Task: estimate the r2SCAN result for N on Si's site next to Sn on Si's site in diamond cubic Si (Fd-3m) (charge -1, Cs but nearly C3v symmetry, atom: the defect's N, with 3 Si as neighbours).
Answer: largest wavenumber from the one-atom partial Hessian (rest of the lattice frozen) 606 1/cm, middle principal Einstein frequency of the atom with the rest of the lattice held fixed 589 1/cm and single-atom vibrational frequency in the softest direction with all other atoms frozen 255 1/cm

Task: estimate the r2SCAN result for interstitial C next to interstitial N in 4H-SiC (P63mc) (4H polytype, charge +1, Cs symmetry, atom: the defect's N, with 1 C and 3 Si as neighbours).
Answer: largest wavenumber from the one-atom partial Hessian (rest of the lattice frozen) 905 1/cm, middle principal Einstein frequency of the atom with the rest of the lattice held fixed 727 1/cm and single-atom vibrational frequency in the softest direction with all other atoms frozen 650 1/cm

Task: estimate the r2SCAN result for the O self-interstitial in alpha-Al2O3 (charge +1, C1 symmetry, atom: the defect's O, with 1 O and 1 Al as neighbours).
Answer: largest wavenumber from the one-atom partial Hessian (rest of the lattice frozen) 822 1/cm, middle principal Einstein frequency of the atom with the rest of the lattice held fixed 601 1/cm and single-atom vibrational frequency in the softest direction with all other atoms frozen 388 1/cm

Task: estimate the r2SCAN result for the complex formed by C substituting for Si and an interstitial K atom in α-quartz SiO2 (P3221) (charge +1, C1 symmetry, atom: the defect's C, with 4 O and 1 K as neighbours) (remark: may depend on the cell's size and k-points).
Answer: largest wavenumber from the one-atom partial Hessian (rest of the lattice frozen) 1049 1/cm, middle principal Einstein frequency of the atom with the rest of the lattice held fixed 920 1/cm and single-atom vibrational frequency in the softest direction with all other atoms frozen 813 1/cm

Q: What does HSE06 at r2SCAN's lattice give for the complex formed by C substituting for Si and the N vacancy in β-Si3N4 (charge 0, Cs symmetry, atom: the defect's C, with 3 N as neighbours)?
A: The largest wavenumber from the one-atom partial Hessian (rest of the lattice frozen) is 942 1/cm.